Simulation summary

| compound | case | functional | remark | IIR per cell (E ⊥ surface) [km/mol] |
|---|---|---|---|---|
| β-Si3N4(0001) functionalized with NH2 at 6.0/nm² and NH at 6.0/nm² | band of the symmetric Mo-Cl stretch of Cl bonded to Mo (one mode per cell) at the reacting site before the step N-MoCl4* + NH3 → N-MoCl3(NH2)* + HCl (earlier: MoCl5 binds at N-H and loses Cl as HCl; one surface proton had also moved), 1.5 nm² cell | rev-vdW-DF2 | not checked against measurements; less sure, as it couples to atoms that were held | 10 |